## ordered Mg0.5Zn1.5Zr (space group #123)
r²SCAN results
magnetic moment: 0.1 Bohr magnetons per atom

## La5CoRh (space group #11)
r²SCAN results
magnetic moment: 0.0 Bohr magnetons per atom

## KPtNpS3 (space group #63)
r²SCAN results
magnetic moment: 0.0 Bohr magnetons per atom

## Fe3Al5 (space group #123)
r²SCAN results
magnetic moment: 0.0 Bohr magnetons per atom

## TiCo6P4 (space group #187)
r²SCAN results
magnetic moment: 0.4 Bohr magnetons per atom

## TiMn2Rh3 (space group #65)
r²SCAN results
magnetic moment: 1.5 Bohr magnetons per atom

## InCrO4 (space group #63)
r²SCAN+U results
magnetic moment: 0.0 Bohr magnetons per atom

## RbFe(SeO3)(SeO4) (space group #166)
r²SCAN+U results
magnetic moment: 0.0 Bohr magnetons per atom

## LiScUSe4 (space group #74)
r²SCAN+rVV10 results
magnetic moment: 0.0 Bohr magnetons per atom

## CsPb2CrBr8 (space group #2)
r²SCAN+U+rVV10 results
magnetic moment: 0.0 Bohr magnetons per atom

## Tl2Ni2US4 (space group #12)
r²SCAN results
magnetic moment: 0.0 Bohr magnetons per atom

## SrLaFeO4 (space group #107)
r²SCAN+U results
magnetic moment: 0.0 Bohr magnetons per atom

## YCrC2 (space group #194)
r²SCAN results
magnetic moment: 0.0 Bohr magnetons per atom

## C18H12CuN2O2 (space group #14)
r²SCAN+rVV10 results
magnetic moment: 0.0 Bohr magnetons per atom

## CsPu2Cl11 (space group #72)
r²SCAN+U results
magnetic moment: 0.0 Bohr magnetons per atom

## Rb3Ce2CdS6 (space group #12)
r²SCAN+rVV10 results
magnetic moment: 0.0 Bohr magnetons per atom